First-principles data

Task: estimate the LAK on r2SCAN geometries result for an O atom (bonded to 3 In and 1 Zn; 2.67 Å from the defect) at interstitial H (charge -1; as H on metal; nearest metals In at 1.8 Å, In at 1.9 Å, Zn at 2.6 Å, Ga at 2.8 Å and In at 3.4 Å) in low-density a-InGaZnO4 model with ρ = 5.24 g·cm⁻³ (remark: such values missed their lab check; a learned potential made the glass; usually not the lowest form at this charge; includes a lasting rearrangement of the glass).
Answer: NQCC C_Q for ¹⁷O -2.52 MHz

Task: estimate the LAK on r2SCAN geometries result for an O atom (bonded to 3 Ga; 4.00 Å from the defect) at an O vacancy holding one H (charge -1; as H on metal; the missing O was bonded to 3 Ga; nearest metals Ga at 1.6 Å, Ga at 1.9 Å, Ga at 2.4 Å, Ga at 3.2 Å and Ga at 3.5 Å) in Ga2O3 (amorphous) (remark: such values missed their lab check; a learned potential made the glass; metals trap two of the electrons, and in HSE06 such forms are almost never as stable as charge +1).
Answer: NQCC C_Q for ¹⁷O 4.59 MHz

Task: estimate the r2SCAN with semicore states result for an O atom (bonded to 2 In and 1 Zn at 1.92 to 2.11 Å) in amorphous oxide with a metal composition of In:Ga:Zn = 3:1:2 (no defects, quench #5) (remark: such values missed their lab check; a learned potential made the glass).
Answer: NQCC C_Q for ¹⁷O 5.45 MHz

Q: What does DFT (r2SCAN) give for an O atom (bonded to 3 Ga at 1.85 to 2.05 Å) in amorphous oxide with a metal composition of In:Ga:Zn = 1:3:2 (no defects, quench #2) (remark: such values missed their lab check; a learned potential made the glass)?
A: The NQCC C_Q for ¹⁷O is 3.70 MHz and the ηQ is 0.39.

Q: What does HSE06 on r2SCAN geometries give for an O atom (of a hydroxyl; neighbours Zn at 2.04 Å (which has 5 O), Zn at 2.05 Å (4 O), In at 2.14 Å (5 O); H at 0.991 Å; 0.99 Å from the defect) at interstitial H (charge +1; as a hydroxyl; nearest metals In at 2.5 Å, Zn at 2.5 Å, Zn at 2.5 Å, Zn at 2.7 Å and In at 2.8 Å) in amorphous oxide with a metal composition of In:Ga:Zn = 1:1:4 (remark: such values missed their lab check; a learned potential made the glass; includes a lasting rearrangement of the glass; the sign means little, as η is near 1)?
A: The NQCC C_Q for ¹⁷O is 4.57 MHz and the ηQ is 0.89.

Q: What does DFT (r2SCAN) give for an O atom (bonded to 2 In and 1 Zn; 3.98 Å from the defect) at an O vacancy (charge 0; the missing O was bonded to 1 In and 3 Zn; nearest metals In at 1.9 Å, Zn at 2.0 Å, Zn at 2.5 Å, Zn at 2.6 Å and Zn at 3.3 Å) in amorphous ternary oxide containing indium and zinc in a mole ratio of 1 to 2 (remark: such values missed their lab check; a learned potential made the glass; the structure isn't a minimum in HSE06; includes a lasting rearrangement of the glass)?
A: The NQCC C_Q for ¹⁷O is 5.21 MHz and the ηQ is 0.10.

Task: estimate the DFT (r2SCAN) result for an O atom (bonded to 1 In and 2 Zn; 3.42 Å from the defect) at interstitial H (charge +1; as a hydroxyl; nearest metals Zn at 2.5 Å, Zn at 2.6 Å, In at 2.7 Å, In at 2.8 Å and Ga at 2.9 Å) in amorphous oxide with a metal composition of In:Ga:Zn = 1:1:2 (remark: such values missed their lab check; a learned potential made the glass; includes a lasting rearrangement of the glass).
Answer: NQCC C_Q for ¹⁷O -2.33 MHz and ηQ 0.65

Task: estimate the DFT (r2SCAN) result for an O atom (bonded to 4 In; 3.03 Å from the defect) at interstitial H (charge -1; as H on metal; nearest metals In at 1.8 Å, In at 2.3 Å, In at 2.5 Å, In at 2.5 Å and In at 3.2 Å) in In2O3 (amorphous) (remark: such values missed their lab check; a learned potential made the glass; usually not the lowest form at this charge).
Answer: NQCC C_Q for ¹⁷O 1.57 MHz and ηQ 0.49

Task: estimate the LAK on r2SCAN geometries result for an O atom (bonded to 1 In and 3 Zn; 2.85 Å from the defect) at an O vacancy holding one H (charge -1; as H on metal; the missing O was bonded to 4 Zn; nearest metals Zn at 1.3 Å, Zn at 1.7 Å, Zn at 1.7 Å, Zn at 2.8 Å and In at 3.3 Å) in amorphous ternary oxide containing indium and zinc in a mole ratio of 1 to 3 (remark: such values missed their lab check; a learned potential made the glass; it may ionize in a larger cell; metals trap two of the electrons, and in HSE06 such forms are almost never as stable as charge +1; includes a lasting rearrangement of the glass).
Answer: NQCC C_Q for ¹⁷O 2.19 MHz

Q: What does HSE06 on r2SCAN geometries give for an O atom (bonded to 3 In and 1 Ga at 1.89 to 2.24 Å) in amorphous oxide with a metal composition of In:Ga:Zn = 2:1:1 (no defects, quench #5) (remark: such values missed their lab check; a learned potential made the glass)?
A: The NQCC C_Q for ¹⁷O is -3.33 MHz.

Task: estimate the HSE06 on r2SCAN geometries result for an O atom (bonded to 1 In and 2 Ga at 1.81 to 2.10 Å) in amorphous oxide with a metal composition of In:Ga:Zn = 4:2:3 (no defects, quench #6) (remark: such values missed their lab check; a learned potential made the glass).
Answer: NQCC C_Q for ¹⁷O 5.40 MHz

Task: estimate the HSE06 on r2SCAN geometries result for an O atom (bonded to 2 Ga and 1 Zn; 3.17 Å from the defect) at interstitial H (charge +1; as a hydroxyl; nearest metals Zn at 2.2 Å, Zn at 2.4 Å, Zn at 2.5 Å, Ga at 2.7 Å and Zn at 2.9 Å) in amorphous Ga-Zn oxide (Ga:Zn = 2:1) (remark: such values missed their lab check; a learned potential made the glass).
Answer: NQCC C_Q for ¹⁷O 6.06 MHz

Task: estimate the DFT (r2SCAN) result for an O atom (of a hydroxyl; neighbours Zn at 1.97 Å (which has 4 O), Zn at 2.05 Å (4 O), Zn at 2.06 Å (4 O); H at 0.980 Å; 0.98 Å from the defect) at interstitial H (charge -1; as a hydroxyl; nearest metals Zn at 2.5 Å, Zn at 2.6 Å, Zn at 2.7 Å, Zn at 3.0 Å and Zn at 3.0 Å) in amorphous ternary oxide containing gallium and zinc in a mole ratio of 1 to 5 (remark: such values missed their lab check; a learned potential made the glass; it may ionize in a larger cell; metals trap two of the electrons, and in HSE06 such forms are almost never as stable as charge +1).
Answer: NQCC C_Q for ¹⁷O -5.58 MHz and ηQ 0.28

Task: estimate the LAK on r2SCAN geometries result for an O atom (bonded to 2 In and 2 Zn; 2.47 Å from the defect) (the lower in coupling of 2 such) at interstitial H (charge -1; as H on metal; nearest metals Zn at 1.7 Å, Zn at 1.8 Å, In at 2.8 Å, Zn at 2.9 Å and Zn at 3.1 Å) in amorphous In-Zn oxide (In:Zn = 1:1) (remark: such values missed their lab check; a learned potential made the glass; usually not the lowest form at this charge).
Answer: NQCC C_Q for ¹⁷O 1.42 MHz

Q: What does HSE06 on r2SCAN geometries give for an O atom (bonded to 3 Ga; 1.99 Å from the defect) at interstitial H (charge -1; as a hydroxyl; nearest metals Ga at 2.3 Å, Ga at 2.4 Å, Ga at 2.4 Å, Ga at 2.9 Å and Ga at 3.0 Å) in amorphous ternary oxide containing gallium and zinc in a mole ratio of 5 to 1 (remark: such values missed their lab check; a learned potential made the glass; metals trap two of the electrons, and in HSE06 such forms are almost never as stable as charge +1)?
A: The NQCC C_Q for ¹⁷O is 5.52 MHz.

Task: estimate the HSE06 on r2SCAN geometries result for an O atom (bonded to 1 Ga and 2 Zn at 1.84 to 1.92 Å) in amorphous oxide with a metal composition of In:Ga:Zn = 2:1:2 (no defects, quench #4) (remark: such values missed their lab check; a learned potential made the glass).
Answer: NQCC C_Q for ¹⁷O 5.33 MHz

Q: What does LAK on r2SCAN geometries give for an O atom (bonded to 2 In and 2 Zn at 1.98 to 2.27 Å) in amorphous oxide with a metal composition of In:Ga:Zn = 5:1:6 (no defects, quench #3) (remark: such values missed their lab check; a learned potential made the glass; the sign means little, as η is near 1)?
A: The NQCC C_Q for ¹⁷O is 2.56 MHz.

Q: What does HSE06 on r2SCAN geometries give for an O atom (bonded to 1 In, 1 Ga and 2 Zn; 3.00 Å from the defect) at an O vacancy (charge 0; the missing O was bonded to 2 In, 1 Ga and 1 Zn; nearest metals Ga at 1.7 Å, In at 2.1 Å, In at 2.4 Å, Zn at 2.7 Å and Zn at 2.9 Å) in amorphous In-Ga-Zn oxide (In:Ga:Zn = 2:1:3) (remark: such values missed their lab check; a learned potential made the glass; it may ionize in a larger cell)?
A: The NQCC C_Q for ¹⁷O is -1.78 MHz.

Q: What does HSE06 on r2SCAN geometries give for an O atom (bonded to 1 In and 2 Ga; 3.37 Å from the defect) at interstitial H (charge +1; as a hydroxyl; nearest metals Zn at 2.4 Å, In at 2.6 Å, In at 2.7 Å, Zn at 2.8 Å and Ga at 2.9 Å) in amorphous In-Ga-Zn oxide (In:Ga:Zn = 2:2:1) (remark: such values missed their lab check; a learned potential made the glass)?
A: The NQCC C_Q for ¹⁷O is 5.94 MHz.

Q: What does HSE06 on r2SCAN geometries give for an O atom (bonded to 3 In and 1 Zn; 3.80 Å from the defect) at an O vacancy holding one H (charge +1; as H on metal; the missing O was bonded to 3 In and 1 Zn; nearest metals Zn at 1.9 Å, In at 2.1 Å, In at 2.2 Å, In at 2.4 Å and In at 3.6 Å) in amorphous oxide with a metal composition of In:Ga:Zn = 4:1:1 (remark: such values missed their lab check; a learned potential made the glass)?
A: The NQCC C_Q for ¹⁷O is -2.83 MHz.

Task: estimate the DFT (r2SCAN) result for an O atom (bonded to 2 In and 1 Ga; 3.07 Å from the defect) at interstitial H (charge +1; as a hydroxyl; nearest metals In at 2.4 Å, Ga at 2.5 Å, Ga at 2.6 Å, Ga at 2.8 Å and Ga at 3.0 Å) in amorphous oxide with a metal composition of In:Ga:Zn = 1:4:1 (remark: such values missed their lab check; a learned potential made the glass).
Answer: NQCC C_Q for ¹⁷O 5.27 MHz and ηQ 0.43

Task: estimate the LAK on r2SCAN geometries result for an O atom (bonded to 3 In; 2.58 Å from the defect) at interstitial H (charge -1; as H on metal; nearest metals In at 1.8 Å, In at 1.9 Å, Ga at 3.1 Å, In at 3.2 Å and In at 3.4 Å) in amorphous ternary oxide containing indium and gallium in a mole ratio of 3 to 1 (remark: such values missed their lab check; a learned potential made the glass; usually not the lowest form at this charge; includes a lasting rearrangement of the glass).
Answer: NQCC C_Q for ¹⁷O -3.94 MHz